First-principles data

## orthorhombic VSi₂ (No. 68), (011)-oriented surface
r²SCAN results
WF: 4.45 eV
experiment: VSi2 (P6222): work function 3.2 eV (298 K)

## orthorhombic Cu₂Dy₂Ge₃ (No. 63)
r²SCAN results
phonon-limited resistivity along the most conductive direction at 300 K: 26.43 μΩ cm

## trigonal LuLa₈NaSi₆O₂₆ (No. 143)
r²SCAN results
volume: 13.8 A^3/atom

## orthorhombic Fe₂SrOS₂ (No. 59)
HSE results
computed lowest direct bandgap: 2.52 eV

## hexagonal ZrO, (112̄0)-oriented surface
r²SCAN results
specific surface energy: 1.77 J m-2

## tetragonal In₂HgS₄ (No. 82)
Meep, on r2SCAN+rVV10 with the gap of HSE06 results
wire-grid ER (193 nm): 34.5 dB
wire-grid pass-axis transmission (193 nm): 23 %

## β-Li₃N, temperature: 300, bands: hse06, doping: 19
Boltzmann transport at a constant relaxation time (r2SCAN's bands fitted to HSE06's, with spin-orbit coupling) results
Seebeck coefficient at 300 K and an electron concentration of 10¹⁹ cm⁻³ in the constant relaxation time approximation: -229 μV/K
m*_cond (10¹⁹ electrons/cm³, 300 K): 0.36 m_e
electron Fermi-surface complexity factor (carrier density 10¹⁹ cm⁻³, T = 300 K): 2.0
(S²σ)_max for electron doping (CRTA, τ = 10 fs, T = 300 K): 5.1 μW/(cm K²)
peak thermoelectric power factor (PF) for electrons along the most favorable axis at 300 K with a constant relaxation time of 10 fs: 6.6 μW/(cm K²)
best-to-worst-axis S²σ ratio at 300 K, at the electron concentration that maximises the best-axis S²σ: 1.5

## cubic AlCu₃Li₇Ge₄ (No. 215), (100)-oriented surface
r2SCAN+rVV10 results
WF: 3.53 eV

## MoReO6 (Fm-3m), (110) surface
r2SCAN+U results
WF: 7.05 eV

## orthorhombic Sn₂ZrO₆ (No. 31)
r²SCAN results
volume: 12.4 A^3/atom

## zinc-blende BeTe, carriers: holes
PBEsol, with HSE06's band energies results
hole mobility μh along the most favorable axis, calculated with full matrix elements: 500 cm²/(V s)
μ(m*_DOS/m0)^(3/2) for holes: 260 cm²/(V s)
τm (holes): 110 fs
magnitude of the thermoelectric power α for hole doping of 10¹⁸ cm⁻³ within that model: 380 μV/K
acoustic-phonon contribution to the hole resistivity, to the nearest 5%: 30 %
hole DOS effective mass from the HSE06 band structure: 0.64 m_e

## trigonal InZnSe₂ (No. 156)
r²SCAN results
density ρ: 5.13 g cm⁻³
E_coh: 2.93 eV/atom

## tetragonal AlZnCdCuTe₄ (No. 82)
a thermal average over PBEsol's bands (fitted to HSE06's, with spin-orbit coupling) results
electron conductivity effective mass (HSE06): 0.138 m_e

## rhombohedral Sc₂Zn₂O₅ (No. 160)
Boltzmann equation in r2SCAN results
proportion of κL due to wave-like phonon tunnelling at 300 K (Boltzmann equation, r2SCAN): 3.41 %
κph anisotropy ratio (max/min, 300 K, r2SCAN-BTE): 1.45
minimum principal component of κph(300 K) from the BTE at the r²SCAN level: 8.16 W m⁻¹ K⁻¹
average frequency-normalised phonon linewidth at 300 K (Boltzmann transport, r2SCAN): 2.61 %
average κL at 300 K (BTE, r2SCAN): 10.63 W m⁻¹ K⁻¹
r2SCAN orientationally averaged lattice thermal conductivity κ_lat for 20 nm grains at 300 K: 4.7 W m⁻¹ K⁻¹

## rhombohedral OsKCl₆ (No. 148)
r2SCAN+rVV10 results
volume: 24.9 A^3/atom

## tetragonal AlIn₃N₄ (No. 121)
r2SCAN+rVV10 results
shear modulus: 69 GPa
tensile modulus: 181 GPa

## monoclinic ZrCu₂Te₃ (No. 12)
r2SCAN+rVV10 results
volume: 24.8 A^3/atom

## cubic GaSc₃O (No. 221)
r²SCAN results
shear modulus: 74 GPa
tensile modulus: 182 GPa

## LiNbO3-type ZnSnO3 (R3c), temperature: 300, bands: hse06, carriers: electrons, doping: 19
perturbation theory (r2SCAN) results
clamped-ion permittivity ε∞ used for AMSET transport calculations: 4.3

## triclinic ThAlGa₃BaN₆ (No. 1)
PBEsol, of the electrons alone, at long wavelengths results
optical refractive index: 2.604
n_max − n_min: 0.088

## monoclinic SnAl₆Ba₂Te₁₂ (No. 5)
r²SCAN results
bulk modulus B0: 20 GPa

## tetragonal Zn₂NiMgGe (No. 129), (001)-oriented surface, without spin polarization
GGA-PBEsol results
specific surface energy: 0.64 J m-2

## orthorhombic CdCuKTe₂ (No. 62)
r²SCAN results
formation energy from the elements: -0.63 eV/atom

## rhombohedral Ir₃CoNi₂S₈ (No. 166)
r²SCAN results
formation energy from the elements: -0.50 eV/atom